With DFT (r2SCAN), we obtain for BaLaO (space group #129) an energy of formation of -2.04 eV/atom.

With hybrid DFT (HSE06), we obtain for CdO$_6$SnTe (space group #149) a volume of 13.0 Å³/atom.

Calculations on the (001) surface of LiCa2Nb3O10 (space group P21/c) with DFT (r2SCAN) yield a surface energy of 0.40 J/m2.

Calculations on Li$_2$O$_{11}$Ta$_4$ (space group #167) with BSE on r²SCAN yield a linear dichroism of the O K edge of 1.14 Mb and a depth of the O K edge's first peak under the conduction band by the Bethe-Salpeter equation of 0.9 eV.

With DFT (r2SCAN), we obtain for Al$_9$La$_3$Pd$_2$ (space group #71) a shear modulus of 52 GPa and a Young's modulus of 128 GPa.

With r²SCAN+U, we obtain for the (010) surface of TlBa2FeO5 (space group Cmc21) an ionization energy of 4.32 eV.

Calculations on a (20$\bar{1}$)-oriented surface of Mo$_4$Nb (space group #12) with DFT (r2SCAN) yield a surface energy of 3.13 J/m2.

Calculations on Cr$_3$Mo (space group #63) with DFT (r2SCAN) yield a density of 7.74 g/cm³, an energy above competing phases of 103 meV/atom, a cohesive energy of 3.90 eV/atom and a states at Fermi level of 0.22 per eV per atom.